Computed values

## Fe5Co3 [Pmmm]
DFT-r2SCAN results
bare plasma frequency ωpl: 6.06 eV
r.m.s. Fermi speed: 7.33 ×10⁵ m/s
resistivity–mean free path product (ρλ): 12.7 ×10⁻¹⁶ Ω m²
ωp,min: 6.02 eV
ωp,max: 6.11 eV
resistivity–mean free path product along the best axis: 11.9 ×10⁻¹⁶ Ω m²

## Ag₂ICl [I-42d]
r²SCAN+rVV10 results
splitting of the top two valence bands: 0.00 eV

## LaMgAgZn [F-43m]
DFT-r2SCAN results
cell volume per atom: 22.8 Å³/atom

## Sr2MgIn [Fm-3m]
DFT-r2SCAN results
Sr–In nearest-neighbor distance: 3.55 angstrom
Sr–Mg nearest-neighbor distance: 3.55 angstrom

## BaFe2Nb2(PO4)6 [R3]
r²SCAN+U results
compression modulus: 59 GPa

## CoAm₂(SO₄)₂(TeO₃)₂ [P-1]
r²SCAN+U results
hole effective mass mh* at 2° from [100]: 43 mₑ

## NaLi2Cu2O4 [C2/m]
DFT-r2SCAN results
bulk-to-shear modulus ratio: 1.76
longitudinal wave velocity: 5.83 km s⁻¹
transverse sound velocity: 3.31 km s⁻¹
Debye sound velocity vD: 3.68 km s⁻¹
Debye temperature (ΘD): 502 K
glass limit of κ_lat: 1.4 W/(m K)

## Na₂MgIrO₄ [P2/m]
DFT-r2SCAN results
reflectance at 450 nm: 13 %
reflectance at 550 nm: 17 %
reflectance at 633 nm: 14 %
reflectance at 650 nm: 14 %

## LuPdIn [P-62m]
DFT-r2SCAN results
calculated E_gap: 0.00 eV

## PbFePuO₆ [P-31c]
r²SCAN+U results
mh (∥ ab): 6.2 mₑ
hole effective mass along [001]: 1.4 mₑ

## C₉H₁₄ClNO₆ [C2/c]
r²SCAN+rVV10 results
splitting of the top two valence bands: 0.00 eV

## CoRh2TiO6 [R3]
r²SCAN+U results
density-of-states mass of conduction electrons: 6.0 mₑ
effective DOS Nc (T = 300 K): 3.7e+20 cm⁻³
ΔE to next CB (same spin): 0.21 eV
ΔE from CBM to opposite-spin CBM: 0.03 eV
effective mass (holes): 3.4 mₑ
m*_DOS,h: 3.3 mₑ

## AgAlSiTe₄ [I-4]
r²SCAN+rVV10 results
mh (∥ ab): 0.65 mₑ
hole effective mass along [001]: 0.69 mₑ

## lead diselenide [I4/mcm]
DFT-HSE06 results
calculated smallest direct gap: 0.73 eV
calculated band gap with SOC: 0.00 eV

## RbHgF [P4/nmm]
r²SCAN+rVV10 results
formation energy per atom: -1.84 eV per atom

## Hf₂MoPt [Fm-3m]
DFT-r2SCAN results
remark: metallic, and in good metals electrons carry most of the heat
κe (Wiedemann–Franz, 300 K): 56 W/(m K)
bulk-to-shear modulus ratio: 2.11
longitudinal wave velocity: 4.52 km s⁻¹
transverse sound velocity: 2.44 km s⁻¹
Debye sound velocity vD: 2.72 km s⁻¹
Debye temperature (ΘD): 310 K
glass limit of κ_lat: 0.77 W/(m K)

## Ba₈MgAg₂ [Cm]
DFT-r2SCAN results
saturation magnetisation μ_0M_s: 0.005 T
spin polarization at the Fermi level: -14 %

## vanadium fluorophosphate [P-1]
r²SCAN+U results
V 3d orbital occupancy per atom: 2.8
centre of gravity of the occupied V 3d states with respect to the top of the valence band: -3.60 eV
P 3p orbital occupancy per atom: 1.0
centre of gravity of the occupied P 3p states with respect to the top of the valence band: -5.88 eV
O 2p orbital occupancy per atom: 4.9
centre of gravity of the occupied O 2p states with respect to the top of the valence band: -3.61 eV

## TaMnRuRh [F-43m]
DFT-r2SCAN results
abs(m_spin) on Mn (SOC): 3.97 Bohr magnetons
abs(m_spin) on Ru (SOC): 0.47 Bohr magnetons
abs(m_spin) on Rh (SOC): 0.46 Bohr magnetons
net spin magnetisation including spin-orbit coupling: 4.90 μB per formula unit

## SrNiHf₂N₄ [Cmcm]
DFT-r2SCAN results
DOS at the Fermi level (SOC included): 0.12 per eV per atom

## MnNiCuGa [F-43m]
DFT-r2SCAN results
bare intraband plasma frequency ħω_p: 6.81 eV
lowest plasmon energy: 14.92 eV
plasmonic quality factor −ε1/ε2 at 633 nm: 0.28
solar energy absorption of an opaque layer: 37 %
light transmittance τv of a 10 nm layer: 39 %
mean imaginary dielectric constant ε₂ due to interband transitions at wavelengths of 800 to 2500 nm: 14

## HfZrMoZn [P4mm]
DFT-r2SCAN results
formation energy per atom: -0.19 eV per atom

## Ca₂Cu₃Zn₄ [Fmmm]
DFT-r2SCAN results
calculated E_gap: 0.00 eV

## PrWN₃ [R3c]
DFT-r2SCAN results
remark: 4f levels left out
calculated smallest direct gap: 1.81 eV
calculated band gap with SOC: 1.42 eV
calculated SOC-corrected minimum direct gap: 1.66 eV

## LiPtH₂F₈ [P-1]
r²SCAN+rVV10 results
formation energy per atom: -1.80 eV per atom

## TiV₅W₆ [Immm]
DFT-r2SCAN results
ε1 at 633 nm: 1.2
ε2 at 633 nm: 24

## Li₂Pb₃NpS₆ [C2/m]
r²SCAN shifted to the HSE06 gap results
refractive index for 589 nm light polarised at an angle of 4° to the a-axis: 2.95
principal refractive index at 589 nm (9° from b): 3.00
refractive index at 589 nm for light polarized nearly perpendicular to the ab plane: 3.17

## MgMnSnO₄ [Imma]
r²SCAN+U shifted to the HSE06 gap results
direct absorption onset at α = 1 μm⁻¹: 3.03 eV
calculated onset–gap separation (E_onset − E_gap): 0.16 eV
direct absorption onset at α = 10 μm⁻¹: 5.35 eV
direct optical absorption coefficient α at λ = 589 nm: 0.00 per μm
ideal solar cell efficiency η (thickness L = 0.5 μm, direct absorption): 4.2 %

## Sr₂Pt₄Zn₃Ga [P-4m2]
DFT-r2SCAN results
shear modulus of elasticity: 26.7 GPa
tensile modulus: 73.7 GPa
Poisson's coefficient ν: 0.38
mass per unit volume: 10.4 g/cm^3
K: 99.8 GPa
Ranganathan–Ostoja-Starzewski anisotropy index: 0.62

## La6InSb [P4/mmm]
DFT-r2SCAN results
stiffness matrix element C11: 62.3 GPa
stiffness matrix element C12: 31.7 GPa
stiffness matrix element C13: 31.4 GPa
stiffness matrix element C33: 65.7 GPa
stiffness matrix element C44: 30.3 GPa
stiffness matrix element C66: 27.0 GPa

## C₄H₈CrO₅ [C2/c]
r²SCAN+U+rVV10 results
density-of-states mass of conduction electrons: 8.9 mₑ
effective DOS Nc (T = 300 K): 6.6e+20 cm⁻³
ΔE to next CB (same spin): 0.00 eV
effective mass (holes): 34 mₑ
m*_DOS,h: 15 mₑ
effective density of states at the valence band edge at 300 K: 1.5e+21 cm⁻³

## rubidium germanium tribromide [Pna2₁]
r²SCAN+rVV10 results
electric field gradient Vzz at Rb: 0.75 ×10²¹ V/m²
electric field gradient asymmetry η at the rubidium nucleus: 0.81
abs(CQ) for Rb: 2.41 MHz
highest pure quadrupole resonance frequency of rubidium: 1.33 MHz
electric field gradient Vzz at Ge: -4.08 ×10²¹ V/m²
electric field gradient asymmetry η at the germanium nucleus: 0.30